Simulation summary

formula	space group	system	method	specific surface energy [J/m²]
hexagonal LaNi2Al3	P6/mmm, no. 191	(20-21) surface plane, NM calculation	r2SCAN	1.50
triclinic ordered Ge0.4375Si0.5625	P1, no. 1	(101) surface plane	r2SCAN	1.37
NaMgAl13Te20	P1	(10-1) surface	r²SCAN+rVV10	0.34
rhombohedral Ho3Pt2	R-3, no. 148	(10-10) surface plane	r2SCAN	1.14
Ca3Lu2Ge5	Cmcm	(010) surface	r2SCAN	0.51
LiBiMgO4	P4122	(100) surface	r²SCAN+rVV10	1.22
B4 magnesium selenide	-	(21-30) surface plane	r2SCAN	0.52
orthorhombic RhIrP	Pnma, no. 62	(210) surface plane	r2SCAN	1.49